First-principles data

1. Li3LaAs2 in P-3m1: r2SCAN+SOC hole effective mass mh* harmonically averaged over directions 0.438 m_e
2. TaAgO3 in No. 221: BLYP hole effective mass mh* harmonically averaged over directions 1.666 m_e, VRH shear modulus G 89.97 GPa, VRH Young's modulus 234.1 GPa, single-crystal elastic constant C11 389.4 GPa, single-crystal elastic constant C12 99.46 GPa
3. COS in No. 160, (10-10)-plane biaxial strain: -1%: rev-vdW-DF2 (remark: doubtful) hole effective mass mh* harmonically averaged over directions 3.646 m_e
4. C10H6F6N2O2 in No. 2, at 6 gigapascals: r2SCAN+D4 (remark: doubtful: the cell isn't fully relaxed) hole effective mass mh* harmonically averaged over directions 2.332 m_e
5. NaCl3 in No. 166, +1% [1-100] uniaxial strain: DFT-PBEsol (remark: doubtful) hole effective mass mh* harmonically averaged over directions 2.302 m_e
6. Ge2BiNbO6 in No. 146, keeping the Sn2BiNbO6 lattice: optB88-vdW hole effective mass mh* harmonically averaged over directions 0.792 m_e
7. HfZr2S4Se2 in No. 8: MVS hole effective mass mh* harmonically averaged over directions 0.532 m_e
8. BiCsH in No. 12: TASK hole effective mass mh* harmonically averaged over directions 0.635 m_e